Simulation summary

HSE06 hybrid DFT gives H interstitial near the nitrided SiO2/4H-SiC interface on the polar (0001) and (000-1) faces (1.5 Å into the amorphous SiO2 from interface 1, the Si face, (0001), of 4H-SiC against nitrided SiO2, bonded to 1 C at charge +2, bonded to 1 C at charge -1) (remark: one site in one model; one charge is only metastable; includes a wider rearrangement of the stack; not converged with the cell's size; this method missed its lab check; includes rebonding) a vertical level above valence band of 4H-SiC (charge +2 to +1) of 1.61 eV, a relaxation energy after the vertical transition (charge +2 to +1) of 2.02 eV and a mass-weighted displacement ΔQ between the charge states (+2/+1) of 16.8 amu^½ Å.
HSE06 ΔSCF on r2SCAN geometries predicts that an O atom (neighbours Zn at 1.90 Å (which has 4 O), Zn at 2.04 Å (4 O), In at 2.11 Å (6 O), In at 2.21 Å (6 O)) in amorphous In-Zn-O with In:Zn = 1:1 (sample 1, generated by quenching, no defect introduced) (remark: not checked against measurements; a learned potential made the glass) has a core-level O 1s binding-energy shift (relative to its element's mean in the defect-free film) of -0.01 eV.